PBEsol predicts that PtNiAl3 (space group P3m1) (+3% biaxial strain in the (0001) plane) has a density of states within about 0.2 eV of the Fermi energy of 0.228 states/eV per atom.

PBEsol gives magnesium sulfide (space group P63mc) (under an applied pressure of 4.5 GPa) a relative volume variation of -6.500 %.

PET-OMat-S (machine-learned potential) predicts that Mg1 Ni1 O4 Pd2 (space group C2/m) has a cell volume per atom of 11.6 Å^3/atom.

PBE predicts that Ti4MoCN4 (space group Imm2) (+0.75% uniaxial strain along [010]) has a density of states within about 0.2 eV of the Fermi energy of 0.469 states/eV per atom, an E(ε) − E(0) of 1.017 meV per atom and a uniaxial stress σ (positive in tension) of 4.070 GPa.

PBEsol gives Nb1 S5 Ta1 (space group Pmm2) (remark: doubtful: it relaxed to a cell whose proportions differ from the given one's by over 8%) an electron band mass of 0.75 mₑ.

PBE gives ScTiN2 (space group P4/mmm) a cell volume per atom of 10.5 Å^3/atom.

PBE gives CuPt-ordered GaAs0.5Sb0.5 (under an applied pressure of 1.5 GPa) a lattice parameter a of 4.202 Å, a lattice parameter c of 20.60 Å, a density of 5.316 g/cm³, a mean nearest-neighbour (NN) spacing of 2.527 Å, a minimum first-shell distance around Ga of 2.478 Å and a maximum first-shell Ga–neighbour separation r_max of 2.662 Å.

PET-OMat-S+D3(BJ) (machine-learned potential) gives ordered Ge1.5Si1.5N4 (space group P-6) (biaxially strained by +0.5% in the (0001) plane) an E(ε) − E(0) of 0.767 meV per atom and a mean in-plane stress (negative in compression) of 2.197 GPa.

PET-OMat-S (machine-learned potential) gives YScN2 (space group P4/mmm) (-3% uniaxial strain along [100]) a lowest ω_opt(Γ) (< 0 if imaginary) of -161.8 1/cm.

r2SCAN gives BiNbO4 (space group P-4m2) a m_h* (harmonic average over directions) of 0.693 mₑ.

PBE gives K2AgSbI6 (space group Fm-3m) (at 2 GPa) a cell volume per atom of 39.9 Å^3/atom.

PBEsol predicts that Ge3 O8 Ti1 (space group Immm) (at the lattice parameters of SiGe3O8) has a m_h* (harmonic average over directions) of 1.361 mₑ.